Simulation summary

## otherwise H-covered Si(110), band of the Si-H stretch of SiH2 bonded to C and Si (2 modes per cell) at the reacting site after the step SiH3CH3(g) → SiH2CH3* + H* (at two bonded surface atoms (bare Si and bare Si)), 1.3 nm² cell
DFT-PBEsol results
remark: not checked against measurements; the product may have lower forms
surface-normal component of the infrared intensity per cell: 2.8 km/mol

## β-Si3N4(0001) with NH2 and NH coverages of 6.0 and 6.0 nm⁻², band of the scissor of NH2 bonded to Si (5 modes per cell) at the reacting site before the step Mo(CO)6 → Mo(CO)5* + CO, 1.5 nm² cell
rev-vdW-DF2 results
remark: not checked against measurements
surface-normal component of the infrared intensity per cell: 140 km/mol

## Q³ α-cristobalite SiO2(101) surface (4.9 SiOH nm⁻²), band of the bend of CH bonded to two C and Hf (the 2nd highest in wavenumber of 6 such; one mode per cell) at the reacting site after the step O-H* + HfCp(NMe2)3 → O-Hf(C5H5)(NMe2)2* + HNMe2, 1.6 nm² cell
r2SCAN+rVV10 results
remark: not checked against measurements; the product may have lower forms
surface-normal component of the infrared intensity per cell: 0.2 km/mol